DFT results

formula	space group	case	theory	activation energy for migration in all three dimensions [eV]
orthorhombic ScAgBaTe₂Se	Cmcm, orthorhombic	silver vacancy hopping, ion charge: 1, path: the easiest that leads in all three directions	r2SCAN+rVV10 on a learned potential's paths	1.91